First-principles data

Compound  Symmetry  System  Method  Remark  Result
Ti2Te  C2/m, monoclinic  -  PBEsol  -  ΔH_f -0.53 eV/atom
Pt4Ag5  I4/mmm, tetragonal  -  r²SCAN  -  volume per atom 16.3 Å^3/atom
FeMn2CoNi8  P-31m, trigonal  -  HSE12s  doubtful: the cell isn't fully relaxed  magnetic moment per atom 1.84 μ_B/atom
YNiSn  P-62m  -  HSE06  -  calculated E_gap 0.00 eV
InBP2  R3m, rhombohedral  (11-20)-oriented surface, thickness t = 9.1 Å  r²SCAN  -  calculated minimum direct energy gap 0.923 eV
Mg2Sc3Ni2  -  (110)-oriented film, ca. 11 Å thick, in the ordered crystal's own setting  r²SCAN  -  magnetic moment per atom 0.12 μ_B/atom
Mg6MnFeO8  P4/mmm, tetragonal  N_O (next to 6 Mg), substitution level 1/16  r²SCAN  -  density of states within about 0.4 eV of the Fermi energy 0.088 states/eV per atom; degree of spin polarisation around E_F 99.39 %; total spin moment per cell 1 μB; max. atomic spin moment m_s 4.225 μB
SnTeS4  P2/m  sheet, 1 layer  r2SCAN+D3(BJ)-ATM  -  cleavage energy E_cl 0.23 J m⁻²
Ba4Sr3Ca2  C2/m, monoclinic  -  PBEsol  -  lowest Γ-point phonon frequency excluding acoustic modes (imaginary reported as negative) 38.87 cm⁻¹
In5SnSbAs2Te  P1, triclinic  -  PET-OMat-S (machine-learned potential)  -  arithmetic mean of the Voigt and Reuss shear moduli 18.71 GPa; E_VRH 47.96 GPa; maximum phonon frequency at Γ (simulation cell) 197.9 cm⁻¹; ΔE_mix vs. P1 In5SnSb3Te and P1 In5SnAs3Te 1.992 meV/atom; Voigt-Reuss-Hill Poisson ratio ν_VRH 0.281; polycrystalline P-wave velocity 3.404 km/s
Zr4AuSnC2  P-6m2  -  MS-PBEl  -  density of states within about 0.4 eV of the Fermi energy 0.511 states/eV per atom
W4MoSi10  C2/m, monoclinic  (1 0 0)-oriented surface, thickness t = 8.3 Å  r2SCAN+rVV10  doubtful: it includes the strain energy of another functional's geometry  surface energy per unit area 2.90 J m⁻²
YAlGeO5  Pbam, orthorhombic  In_Al, substitution level 1/4  PBEsol  -  ΔE_sub 5.09 eV
Au3Cu13  Amm2, orthorhombic  -  r²SCAN  -  a 7.250 Å; lattice parameter b 7.450 Å; c-axis lattice parameter 7.518 Å
CoPtNi3Al3  P4mm, tetragonal  neutral V_Al (site 1 of 3), 32-atom supercell, elemental reference states  HSE06  doubtful: it includes the strain energy of another functional's geometry  formation enthalpy 2.81 eV
SrCaMgP2  Cmc21, orthorhombic  -  OFR2  -  directionally averaged hole effective mass (harmonic mean) 0.482 m_0
Zr3S5Te  P31m, trigonal  two-dimensional crystal, 3 layers thick  PET-MAD-S 1.6+D3(BJ) (machine-learned potential)  -  cleavage energy E_cl 0.35 J m⁻²
Zr2TiS6  P-3m1, trigonal  N_S (site 2 of 3), substitution level 1/24  vdW-DF2  doubtful  ΔE_sub 1.63 eV
α-TeO2  P41212, tetragonal  (1 0 0)-oriented surface, thickness t = 9.7 Å  mBEEF  -  ionisation energy 6.19 eV
La5GeSe4  I4/m, tetragonal  -  PBEsol  -  density of states within about 0.4 eV of the Fermi energy 0.491 states/eV per atom
Pd2Ag7  P-31m, trigonal  (10-10)-oriented surface, thickness t = 4.3 Å  PBEsol  doubtful  density of states within about 0.2 eV of the Fermi energy 0.298 states/eV per atom
Mg2Cd2STe3  Cm, monoclinic  -  PBEsol  without LO-TO splitting  highest-frequency Γ mode without LO–TO splitting 288 cm⁻¹
SrScAs  P4/nmm, tetragonal  (1 0 0)-oriented surface, thickness t = 10.6 Å  HSE06  -  calculated E_gap 0.00 eV
TiMo3  Cmmm, orthorhombic  (1 0 0)-oriented surface, thickness t = 9.4 Å  PBEsol  -  density of states within about 0.2 eV of the Fermi energy 1.274 states/eV per atom
Zn3Ga2Ge3N8  Cmm2  Cd substituting for Ga (site 1 of 2), 1 in 4  r²SCAN  -  ΔE_sub 3.02 eV
AgP2BiS6  P-1, triclinic  Cl_S (site 2 of 6), substitution level 1/24  PBEsol  -  ΔE_sub 0.57 eV
MnFe9CoPt  P4mm, tetragonal  Cu_Fe (site 2 of 6), substitution level 1/18  r²SCAN  -  density of states within about 0.4 eV of the Fermi energy 0.592 states/eV per atom; degree of spin polarisation around E_F -53.29 %; total spin moment per cell 58.63 μB; max. atomic spin moment m_s 3.349 μB
TaW3Se7Te  P3m1, trigonal  neutral V_W (site 3 of 3), cell size N_atoms = 48  rVV10  -  density of states within about 0.4 eV of the Fermi energy 0.470 states/eV per atom
RuIr2NiAl4  P4mm, tetragonal  neutral V_Ir (8-fold site), cell size N_atoms = 32  HSE06  -  density of states within about 0.4 eV of the Fermi energy 0.186 states/eV per atom
ScAg2Zn  P4mm  -  PET-OMAD-S (machine-learned potential)  without LO-TO splitting  highest-frequency Γ mode without LO–TO splitting 205 cm⁻¹
Sr3Ag9In2  C2/m, monoclinic  Al_In, substitution level 1/4  r2SCAN+SOC  -  ΔE_sub 0.39 eV
NiAs-type TiSe  P63/mmc, hexagonal  W_Ti, substitution level 1/18  HSE06  -  ΔE_sub 3.20 eV